Relaxed structures from a DFT study of CO adsorbed on bare anatase TiO2(001)

They can include metastable forms and reference structures, such as a clean host or a free molecule. Learned potentials proposed many of the starting structures, and made any amorphous part.

A slab (CO73Ti36), relaxed in r2SCAN+rVV10 with the first 54 atoms held:
110
Lattice="11.3252 0 0 0 11.3252 0 0 0 25" pbc="T T F"
O 3.769 2.027 5
O 7.544 2.027 5
O 11.319 2.027 5
O 3.769 5.802 5
O 7.544 5.802 5
O 11.319 5.802 5
O 3.769 9.577 5
O 7.544 9.577 5
O 11.319 9.577 5
Ti 3.769 3.681 5.552
Ti 7.544 3.681 5.552
Ti 11.319 3.681 5.552
Ti 3.769 7.456 5.552
Ti 7.544 7.456 5.552
Ti 11.319 7.456 5.552
Ti 3.769 11.231 5.552
Ti 7.544 11.231 5.552
Ti 11.319 11.231 5.552
O 1.882 0.134 5.915
O 5.657 0.134 5.915
O 9.432 0.134 5.915
O 1.882 3.909 5.915
O 5.657 3.909 5.915
O 9.432 3.909 5.915
O 1.882 7.684 5.915
O 5.657 7.684 5.915
O 9.432 7.684 5.915
O 3.769 3.637 7.476
O 7.544 3.637 7.476
O 11.319 3.637 7.476
O 3.769 7.412 7.476
O 7.544 7.412 7.476
O 11.319 7.412 7.476
O 3.769 11.187 7.476
O 7.544 11.187 7.476
O 11.319 11.187 7.476
Ti 1.881 3.761 7.87
Ti 5.657 3.761 7.87
Ti 9.432 3.761 7.87
Ti 1.881 7.536 7.87
Ti 5.657 7.536 7.87
Ti 9.432 7.536 7.87
Ti 1.881 11.311 7.87
Ti 5.657 11.311 7.87
Ti 9.432 11.311 7.87
O 1.881 1.839 8.29
O 5.657 1.839 8.29
O 9.432 1.839 8.29
O 1.881 5.614 8.29
O 5.657 5.614 8.29
O 9.432 5.614 8.29
O 1.881 9.389 8.29
O 5.657 9.389 8.29
O 9.432 9.389 8.29
O 1.846 3.727 9.851
O 5.693 3.727 9.851
O 9.432 3.73 9.86
O 1.943 7.509 9.872
O 5.596 7.509 9.872
O 9.432 7.503 9.858
O 1.873 11.283 9.853
O 5.666 11.283 9.853
O 9.432 11.27 9.859
Ti 1.866 1.86 10.26
Ti 5.672 1.86 10.26
Ti 9.432 1.877 10.271
Ti 1.913 5.631 10.276
Ti 5.625 5.631 10.276
Ti 9.432 5.653 10.285
Ti 1.905 9.408 10.278
Ti 5.634 9.408 10.278
Ti 9.432 9.423 10.284
O 3.769 1.871 10.647
O 7.554 1.748 10.661
O 11.31 1.748 10.661
O 3.769 5.499 10.651
O 0.001 5.551 10.677
O 7.538 5.551 10.677
O 0.006 9.3 10.676
O 7.533 9.3 10.676
O 3.769 9.502 10.694
O 1.876 1.931 12.212
O 5.663 1.931 12.212
O 9.432 1.974 12.231
O 1.911 5.664 12.242
O 5.627 5.665 12.242
O 9.432 5.748 12.245
O 9.432 9.511 12.242
O 1.907 9.534 12.251
O 5.632 9.534 12.251
Ti 7.551 1.748 12.589
Ti 11.313 1.748 12.589
Ti 3.769 1.96 12.564
Ti -0.001 5.515 12.591
Ti 7.539 5.515 12.591
Ti 0.003 9.303 12.593
Ti 7.536 9.303 12.593
Ti 3.769 5.425 12.677
Ti 3.769 9.816 12.653
O 7.55 0.088 13.132
O 11.314 0.088 13.132
O 7.548 3.85 13.119
O 11.316 3.85 13.119
O 0.029 7.637 13.116
O 7.51 7.637 13.115
O 3.769 0.166 13.23
O 3.769 3.629 13.25
C 3.768 7.248 13.695
O 3.768 8.479 14.065
O 3.767 6.286 14.518

A slab (CO73Ti36), relaxed in r2SCAN+rVV10 with the first 54 atoms held:
110
Lattice="11.3252 0 0 0 11.3252 0 0 0 25" pbc="T T F"
O 3.769 2.027 5
O 7.544 2.027 5
O 11.319 2.027 5
O 3.769 5.802 5
O 7.544 5.802 5
O 11.319 5.802 5
O 3.769 9.577 5
O 7.544 9.577 5
O 11.319 9.577 5
Ti 3.769 3.681 5.552
Ti 7.544 3.681 5.552
Ti 11.319 3.681 5.552
Ti 3.769 7.456 5.552
Ti 7.544 7.456 5.552
Ti 11.319 7.456 5.552
Ti 3.769 11.231 5.552
Ti 7.544 11.231 5.552
Ti 11.319 11.231 5.552
O 1.882 0.134 5.915
O 5.657 0.134 5.915
O 9.432 0.134 5.915
O 1.882 3.909 5.915
O 5.657 3.909 5.915
O 9.432 3.909 5.915
O 1.882 7.684 5.915
O 5.657 7.684 5.915
O 9.432 7.684 5.915
O 3.769 3.637 7.476
O 7.544 3.637 7.476
O 11.319 3.637 7.476
O 3.769 7.412 7.476
O 7.544 7.412 7.476
O 11.319 7.412 7.476
O 3.769 11.187 7.476
O 7.544 11.187 7.476
O 11.319 11.187 7.476
Ti 1.881 3.761 7.87
Ti 5.657 3.761 7.87
Ti 9.432 3.761 7.87
Ti 1.881 7.536 7.87
Ti 5.657 7.536 7.87
Ti 9.432 7.536 7.87
Ti 1.881 11.311 7.87
Ti 5.657 11.311 7.87
Ti 9.432 11.311 7.87
O 1.881 1.839 8.29
O 5.657 1.839 8.29
O 9.432 1.839 8.29
O 1.881 5.614 8.29
O 5.657 5.614 8.29
O 9.432 5.614 8.29
O 1.881 9.389 8.29
O 5.657 9.389 8.29
O 9.432 9.389 8.29
O 1.895 3.731 9.853
O 5.656 3.721 9.859
O 9.418 3.731 9.852
O 1.915 7.501 9.851
O 5.657 7.508 9.861
O 9.397 7.501 9.851
O 1.81 11.28 9.872
O 5.656 11.277 9.859
O 9.503 11.28 9.872
Ti 1.854 1.862 10.28
Ti 5.656 1.873 10.286
Ti 9.459 1.862 10.28
Ti 1.903 5.637 10.256
Ti 9.409 5.637 10.256
Ti 5.656 5.652 10.27
Ti 1.852 9.411 10.28
Ti 5.656 9.428 10.289
Ti 9.462 9.411 10.28
O 11.319 5.599 10.636
O 3.758 1.744 10.678
O 7.555 1.744 10.678
O 11.319 1.925 10.695
O 3.78 5.523 10.66
O 7.533 5.522 10.66
O 11.319 9.227 10.677
O 3.756 9.33 10.68
O 7.557 9.331 10.68
O 1.858 2.016 12.248
O 5.656 1.984 12.242
O 9.456 2.014 12.247
O 1.887 5.743 12.203
O 9.425 5.745 12.203
O 5.657 5.779 12.23
O 1.838 9.485 12.246
O 5.656 9.535 12.242
O 9.475 9.486 12.246
Ti 11.319 5.693 12.542
Ti 3.759 1.77 12.593
Ti 7.554 1.769 12.593
Ti 3.776 5.548 12.59
Ti 7.537 5.547 12.59
Ti 3.757 9.318 12.596
Ti 7.556 9.319 12.595
Ti 11.32 2.288 12.667
Ti 11.32 9.102 12.677
O 3.739 0.104 13.112
O 7.575 0.104 13.115
O 3.773 3.893 13.13
O 7.541 3.892 13.129
O 3.761 7.655 13.125
O 7.552 7.656 13.124
O 11.317 4.004 13.256
O 11.319 7.408 13.258
O 11.322 1.115 14.102
O 11.323 10.258 14.155
C 0.009 0.034 14.828

A slab (CO73Ti36), relaxed in r2SCAN+rVV10 with the first 54 atoms held:
110
Lattice="11.3252 0 0 0 11.3252 0 0 0 25" pbc="T T F"
O 3.769 2.027 5
O 7.544 2.027 5
O 11.319 2.027 5
O 3.769 5.802 5
O 7.544 5.802 5
O 11.319 5.802 5
O 3.769 9.577 5
O 7.544 9.577 5
O 11.319 9.577 5
Ti 3.769 3.681 5.552
Ti 7.544 3.681 5.552
Ti 11.319 3.681 5.552
Ti 3.769 7.456 5.552
Ti 7.544 7.456 5.552
Ti 11.319 7.456 5.552
Ti 3.769 11.231 5.552
Ti 7.544 11.231 5.552
Ti 11.319 11.231 5.552
O 1.882 0.134 5.915
O 5.657 0.134 5.915
O 9.432 0.134 5.915
O 1.882 3.909 5.915
O 5.657 3.909 5.915
O 9.432 3.909 5.915
O 1.882 7.684 5.915
O 5.657 7.684 5.915
O 9.432 7.684 5.915
O 3.769 3.637 7.476
O 7.544 3.637 7.476
O 11.319 3.637 7.476
O 3.769 7.412 7.476
O 7.544 7.412 7.476
O 11.319 7.412 7.476
O 3.769 11.187 7.476
O 7.544 11.187 7.476
O 11.319 11.187 7.476
Ti 1.881 3.761 7.87
Ti 5.657 3.761 7.87
Ti 9.432 3.761 7.87
Ti 1.881 7.536 7.87
Ti 5.657 7.536 7.87
Ti 9.432 7.536 7.87
Ti 1.881 11.311 7.87
Ti 5.657 11.311 7.87
Ti 9.432 11.311 7.87
O 1.881 1.839 8.29
O 5.657 1.839 8.29
O 9.432 1.839 8.29
O 1.881 5.614 8.29
O 5.657 5.614 8.29
O 9.432 5.614 8.29
O 1.881 9.389 8.29
O 5.657 9.389 8.29
O 9.432 9.389 8.29
O 1.974 3.741 9.864
O 5.657 3.722 9.871
O 9.34 3.741 9.864
O 1.994 7.506 9.855
O 5.657 7.516 9.878
O 9.32 7.506 9.855
O 1.729 11.286 9.877
O 5.657 11.286 9.865
O 9.585 11.286 9.877
Ti 1.881 1.834 10.222
Ti 9.433 1.834 10.222
Ti 1.933 5.611 10.225
Ti 5.657 5.613 10.242
Ti 9.382 5.611 10.225
Ti 1.893 9.382 10.223
Ti 9.422 9.381 10.223
Ti 5.657 1.83 10.266
Ti 5.657 9.393 10.271
O 11.32 2.202 10.595
O 11.32 5.638 10.602
O 11.32 9.031 10.616
O 3.737 1.765 10.707
O 7.577 1.765 10.707
O 3.799 5.556 10.694
O 7.516 5.556 10.694
O 3.739 9.409 10.7
O 7.576 9.409 10.7
O 1.887 5.73 12.218
O 9.428 5.73 12.218
O 1.76 1.807 12.31
O 9.555 1.807 12.31
O 5.657 1.922 12.268
O 5.657 5.734 12.315
O 5.657 9.536 12.261
O 1.758 9.614 12.291
O 9.557 9.615 12.291
Ti 11.32 2.397 12.437
Ti 11.32 5.712 12.461
Ti 11.32 9.011 12.459
Ti 3.763 1.765 12.598
Ti 7.552 1.765 12.598
Ti 3.777 5.516 12.583
Ti 7.538 5.516 12.583
Ti 3.76 9.383 12.602
Ti 7.555 9.384 12.602
O 3.719 3.818 13.098
O 7.596 3.818 13.098
O 3.711 7.719 13.121
O 7.604 7.719 13.122
O 3.737 0.105 13.209
O 7.577 0.105 13.209
O 11.32 4.001 13.184
O 11.32 7.419 13.216
C 11.322 0.058 14.526
O 11.321 1.218 14.533
O 11.322 10.223 14.532
